Simulation summary

According to r2SCAN meta-GGA, Ru in dilute solid solution in Ti6C5 (C2/m, monoclinic) has an E_sol(Ru_Ti) of 1.19 eV, a solution energy of Ru on the Ti site at saturation of 1.84 eV and a relaxation volume of Ru on the Ti site of -1.9 Å3.